| Crystal | Symmetry | System | Theory | Result |
|---|---|---|---|---|
| ZnAs$_2$F$_{12}$ | P$\bar{1}$, No. 2 | sheet, 1L | r2SCAN+D3(BJ) | electron affinity (EA) 5.6 eV |
| RuNi$_3$Al$_4$ | P4/mmm, No. 123 | (110) face, 8.3 Å thick layer | N12 | density of states within about 0.2 eV of the Fermi energy 0.529 states/eV per atom |
| Sc$_6$Pd$_2$Ga$_3$Sn | I4mm, No. 107 | - | r2SCAN | bulk elastic modulus 87 GPa |
| ScS | P6$_3$/mmc, No. 194 | Y$_{\mathrm{Sc}}$, 1 out of 18 | optB88-vdW | density of states within about 0.4 eV of the Fermi energy 0.601 states/eV per atom |